Ga7S10 in R32, no. 155, p-type transport | r2SCAN with spin–orbit coupling (remark: The holes are so heavy that they may hop rather than move in bands, which the calculation assumes) | thermoelectric power at 900 K and a carrier density of 1e+18 cm⁻³: 795 uV/K | thermoelectric power at 900 K and a carrier density of 1e+19 cm⁻³: 597 uV/K | thermoelectric power at 900 K and a carrier density of 1e+20 cm⁻³: 398 uV/K | thermoelectric power at 900 K and a carrier density of 1e+21 cm⁻³: 199 uV/K
Sr4Sn4O11 in Pm, no. 6, n-type carriers | HSE06 with spin–orbit coupling | thermoelectric power at 900 K and a carrier density of 1e+18 cm⁻³: -314 uV/K | thermoelectric power at 900 K and a carrier density of 1e+19 cm⁻³: -306 uV/K | thermoelectric power at 900 K and a carrier density of 1e+20 cm⁻³: -136 uV/K
monocalcium gallate (CaGa2O4) in Pna2_1, no. 33, n-type carriers | HSE06 with spin–orbit coupling | thermoelectric power at 900 K and a carrier density of 1e+18 cm⁻³: -511 uV/K | thermoelectric power at 900 K and a carrier density of 1e+19 cm⁻³: -315 uV/K | thermoelectric power at 900 K and a carrier density of 1e+20 cm⁻³: -139 uV/K
Tm2O2(CN2) in P-3m1, holes | r2SCAN with spin–orbit coupling | thermoelectric power at 900 K and a carrier density of 1e+18 cm⁻³: 833 uV/K | thermoelectric power at 900 K and a carrier density of 1e+19 cm⁻³: 635 uV/K | thermoelectric power at 900 K and a carrier density of 1e+20 cm⁻³: 437 uV/K | thermoelectric power at 900 K and a carrier density of 1e+21 cm⁻³: 240 uV/K